Calculated properties

When thermal ALD of CoSi2 on Si-terminated CoSi2(111) from Co(acac)2, then Si2H6 (doses: 10 Pa for 2 s then 100 Pa for 10 s, with 5 s purges, acac: acetylacetonate) is calculated with a mean-field microkinetic model on rev-vdW-DF2 (worse than guessing on published processes) (remark: this model missed its lab check; growth from the precursor alone may be false; the model has no sink for the precursor's carbon, so any that stays limits growth; saturation is unsure, as dense layers rebuild the surface; no growth of CoSi2, with solid SiO2 favoured; that may be false, as this functional puts deposition too far uphill), the net growth per cycle of cobalt at a deposition temperature of 400 °C is 0.015 atoms/nm² and the net growth per cycle of silicon at a deposition temperature of 400 °C is 0.031 atoms/nm².
When the thermal ALD recipe for CoSi on CoSi(100) (Co/Si termination, pulse 1: CpCo(CO)2, pulse 2: Si₂Cl₆, pulse 3: H₂) (doses: 10 Pa for 2 s then 100 Pa for 10 s then 100 Pa for 10 s, with 5 s purges) is calculated with a mean-field microkinetic model on r²SCAN+rVV10//rev-vdW-DF2 (worse than guessing on published processes) (remark: this model missed its lab check; growth from the precursor alone may be false; the model has no sink for the precursor's carbon, so any that stays limits growth; some by-products' volatility is assumed; the slab's lower magnetic state isn't used; no growth of CoSi; that may be false, as this functional puts deposition too far uphill), the net growth per cycle of cobalt at a deposition temperature of 200 °C is 0.00 atoms/nm², the net growth per cycle of silicon at a deposition temperature of 200 °C is 0.00 atoms/nm², the net growth per cycle of cobalt at a deposition temperature of 300 °C is 0.00 atoms/nm² and the net growth per cycle of silicon at a deposition temperature of 300 °C is 0.00 atoms/nm².
We ran a mean-field microkinetic model on rev-vdW-DF2 (worse than guessing on published processes) on thermal ALD of Co on Co(0001) from Co2(CO)8, then NH3 (doses: 10 Pa for 2 s then 100 Pa for 10 s, with 5 s purges) (remark: this model missed its lab check; may miss an oxide, with no Hubbard U; the model has no sink for the precursor's carbon, so any that stays limits growth; unlimited, CVD-like growth from an endless supply of gas) and found that its net growth per cycle of cobalt at a deposition temperature of 100 °C is 28 atoms/nm², its net growth per cycle of cobalt at a deposition temperature of 300 °C is 170000 atoms/nm² and its net growth per cycle of cobalt at a deposition temperature of 400 °C is 160000 atoms/nm².